According to harmonic transition-state theory on RPBE//rev-vdW-DF2, the reaction Ru(CH2CHCHCH2)(PhEt)* → Ru(PhEt)* + CH2CHCHCH2* on Ru(10-15) precovered with 5.9 NH per nm² (1.69 nm² cell, PhEt: ethylbenzene) (remark: the layer rearranges into a higher form than its reference, and a lower one may exist; the search may have missed a lower arrangement of the layer; may be too fast, as any rise to the separated fragments isn't counted) has a log₁₀ of the reaction probability per gas-surface collision at 300 °C, without blocking by the layer of -11.1.
According to harmonic transition-state theory on RPBE//rev-vdW-DF2, the reaction Rh(acac)(cod)* → Rh(cyclo[CH2CH2CHCHCH2CHCHCH])(acac)* + H* on Rh(211) precovered with 5.6 CH3 per nm² (1.78 nm² cell, acac: acetylacetonate, cod: 1,5-cyclooctadiene) (remark: may be too fast, as any rise to the separated fragments isn't counted) has a log₁₀ of the reaction probability per gas-surface collision at 300 °C, without blocking by the layer of -52.8.
According to harmonic transition-state theory on rev-vdW-DF2, the bond-breaking step MoBr4* → MoBr3* + Br* on aluminum-precovered molybdenum (110), 14.3 Al nm⁻² (supercell area of 1.12 nm²) (remark: this method missed its lab check on clean surfaces' barriers; may be too fast, as any rise to the separated fragments isn't counted) has a log₁₀ of the surface reaction probability per collision from the gas phase at 300 °C of 0.0.
According to harmonic transition-state theory on r2SCAN+rVV10//rev-vdW-DF2, the reaction Ir(MeCp)(chd)* → Ir(cyclo[CH2CHCHCHCHCH])(MeCp)* + H* on Ir(211) precovered with 1.6 (MeCp) per nm² (1.82 nm² cell, chd: 1,3-cyclohexadiene) (remark: the same calculation in rev-vdW-DF2 missed its lab check on clean surfaces' barriers; may be too fast, as any rise to the separated fragments isn't counted) has a log₁₀ of the reaction probability per gas-surface collision at 300 °C, without blocking by the layer of 0.0.